Calculated properties

Compound & System & Functional & Remark & Ionization potential (IP) [eV] \\
\hline
Sb$_{2}$SSeI$_{2}$ & two-dimensional crystal, isotropic in-plane strain of +3% & HSE06@PBE & doubtful: the step to a band edge, which was taken from another method's bands, may not hold here & 6.54 \\
MoSe$_{2}$ & two-dimensional crystal, +2.4% in-plane uniaxial strain perpendicular to the shortest lattice vector & PBEsol & - & 5.41 \\
ZnSnBr6 & sheet, on the lattice of ZnGeBr6 & PBE & - & 7.06 \\
W3MoS8 & sheet, +2% uniaxial strain in its plane, at right angles to a shortest lattice vector, other dimensions held & PBE & - & 5.60 \\
Sc2Se2Te & sheet & PBEsol & - & 5.62 \\
Sn$_{3}$ZrS$_{8}$ & two-dimensional crystal, -0.75% in-plane uniaxial strain perpendicular to the shortest lattice vector & LDA & - & 6.80 \\
In$_{6}$TeS$_{5}$ & two-dimensional crystal, uniaxial Δa/a$_{0}$ = +1.5% at fixed transverse dimensions, with a the shortest lattice vector & PBE & doubtful & 6.25 \\
As$_{2}$Se$_{3}$ & two-dimensional crystal & PBE0@PBE & - & 5.89 \\
BiLiCl$_{4}$ & two-dimensional crystal, isotropic in-plane strain of +1.5% & PBEsol & - & 7.56 \\
ordered Cd$_{0.5}$Zn$_{0.5}$Br$_{2}$ & two-dimensional crystal & PBEsol & - & 7.03 \\
GeS$_{2}$ & two-dimensional crystal, isotropic in-plane strain of +1.6% & PBE & - & 5.80 \\
GeSe & two-dimensional crystal, uniaxial Δa/a$_{0}$ = +0.8%, with a the shortest lattice vector & HSE06@PBE & - & 4.43 \\
GeS & two-dimensional crystal, isotropic in-plane strain of -1.2% & PBE0@PBE & - & 5.88 \\
PbSnO2 & sheet & PBE0@PBE & doubtful & 6.64 \\
WSe$_{2}$ & two-dimensional crystal & PBEsol & - & 5.14 \\
InSbSe3 & sheet, on the lattice of BiSbSe3 & PBE & doubtful & 5.23 \\
HfO2 & sheet, -1.2% biaxial strain in its plane & PBEsol & - & 8.09 \\
BiIn2SbTe6 & sheet, +1% uniaxial strain along a shortest lattice vector & SCAN & - & 5.33 \\
MoW$_{2}$S$_{3}$Se$_{3}$ & two-dimensional crystal & r2SCAN & doubtful & 5.55 \\
SnGeS2 & sheet & HSE06@PBE & - & 5.07 \\
ordered MoS$_{1.5}$Se$_{0.5}$ & two-dimensional crystal & LDA & doubtful & 5.79 \\
InSe & two-dimensional crystal & r2SCAN & - & 6.23 \\
WS$_{2}$ & two-dimensional crystal, isotropic in-plane strain of +2% & PBEsol & - & 5.51 \\
Hf$_{3}$Se$_{5}$Te & two-dimensional crystal, uniaxial Δa/a$_{0}$ = -1.6%, with a the shortest lattice vector & LDA & - & 5.41 \\